Calculated properties

## MgHfCu2 [Fm-3m, No. 225]
DFT (r2SCAN) results
interband ε2 (3 eV): 12
interband ε2 (5 eV): 10

## SrCu2Sb2 [I4/mmm, No. 139]
DFT (r2SCAN) results
interband ε2 (0.5 eV): 12
interband ε2 (0.75 eV): 16
interband ε2 (1 eV): 19
interband ε2 (1.25 eV): 30
interband ε2 (1.5 eV): 19
interband ε2 (2 eV): 12